baddeleyite-type HfO2, W_Hf–Y_Hf complex, charge -1, spin 1, about C1 symmetry, nucleus: Hf with 7 O at 2.04 to 2.24 Å, 3.4 Å from the atom with the most spin by HSE06 hybrid DFT → site spin magnetisation (Voronoi-cell integration) 0.006 electrons, d-projected spin magnetization within the atom's PAW sphere 0.005 electrons
HfZrO4 (Pc, #7), Ga_Hf–H_i complex, polar orthorhombic phase, Hf and Zr in alternate (001) planes, charge -1, spin 1/2, about C1 symmetry, nucleus: Hf with 7 O at 2.05 to 2.25 Å, 3.39 Å from the atom with the most spin by r2SCAN on HSE06 geometries (remark: this charge is never the stable one) → site spin magnetisation (Voronoi-cell integration) 0.004 electrons
rutile SnO2, Zn_Sn, charge +2, spin 2, about C2v symmetry, nucleus: Sn with 6 O at 2.00 to 2.16 Å, 2.16 Å from the atom with the most spin, mean of 2 alike by r2SCAN on HSE06 geometries (remark: a lower, rearranged state exists) → site spin magnetisation (Voronoi-cell integration) -0.008 electrons
4H-SiC (P63mc), Be on C's site, 4H polytype, charge -1, spin 1/2, on the quasi-cubic site of C, about Cs symmetry, nucleus: Si with 4 C at 1.88 to 1.90 Å, 4.76 Å from the atom with the most spin, mean of 2 alike by HSE06 hybrid DFT → site spin magnetisation (Voronoi-cell integration) 0.013 electrons, p-orbital spin population in the atom's PAW sphere 0.006 electrons, d-projected spin magnetization within the atom's PAW sphere 0.004 electrons
baddeleyite (ZrO2), Si_Zr–Sr_Zr complex, charge -1, spin 1/2, about C1 symmetry, nucleus: Si with 4 O at 1.62 to 1.69 Å, part of the defect, 3.07 Å from the atom with the most spin by HSE06 hybrid DFT (remark: this charge is never the stable one) → site spin magnetisation (Voronoi-cell integration) -0.002 electrons, spin-up minus spin-down s occupation in the atom's PAW sphere -0.001 electrons, p-orbital spin population in the atom's PAW sphere -0.002 electrons, d-projected spin magnetization within the atom's PAW sphere 0.001 electrons
Si, Au_Si–Te_Si complex, charge 0, spin 1/2, about Cs symmetry, nucleus: Si with 3 Si at 2.32 to 2.36 Å and 1 Au at 2.37 Å, 2.37 Å from the atom with the most spin, mean of 2 alike by DD-PBE0 on HSE06 geometries → site spin magnetisation (Voronoi-cell integration) 0.171 electrons
zinc-blende SiGe, V_Ge–V_Si complex, an ordered alloy, charge +1, spin 1/2, about Cs symmetry, nucleus: Si with 4 Ge at 2.40 Å, 11.8 Å from the atom with the most spin by r2SCAN on HSE06 geometries → site spin magnetisation (Voronoi-cell integration) 0.010 electrons
tetragonal SrTiO3, Co_Ti, charge 0, spin 1/2, about C1 symmetry, nucleus: Ti with 6 O at 1.89 to 2.04 Å, 3.89 Å from the atom with the most spin by r2SCAN on HSE06 geometries (remark: some of the distortion may be the host's own) → site spin magnetisation (Voronoi-cell integration) -0.002 electrons
hafnon (HfSiO4), Co_Hf, charge +1, spin 3, about C1 symmetry, nucleus: Si with 4 O at 1.59 to 1.67 Å, 3.34 Å from the atom with the most spin by r2SCAN on HSE06 geometries (remark: a lower, rearranged state exists; the ground state is unsure) → site spin magnetisation (Voronoi-cell integration) -0.012 electrons
corundum (Al2O3), Ga_Al–V_O complex, charge -1, spin 1/2, about C1 symmetry, nucleus: Al with 5 O at 1.79 to 2.09 Å, 2.51 Å from the atom with the most spin by DD-PBE0 on HSE06 geometries → site spin magnetisation (Voronoi-cell integration) 0.140 electrons
beta-Si3N4 (P63/m, #176), C_Si–Hf_Si complex, charge +1, spin 1/2, about C1 symmetry, nucleus: Si with 4 N at 1.73 to 1.74 Å, 1.73 Å from the atom with the most spin by DD-PBE0 on HSE06 geometries → site spin magnetisation (Voronoi-cell integration) 0.009 electrons
diamond-cubic Ge (Fd-3m), interstitial Ti, at the measured lattice, charge +1, spin 3/2, about Td symmetry, nucleus: Ge with 4 Ge at 2.43 to 2.52 Å and 1 Ti at 2.57 Å, 2.57 Å from the atom with the most spin, mean of 4 alike by PBEsol on HSE06 geometries → site spin magnetisation (Voronoi-cell integration) 0.054 electrons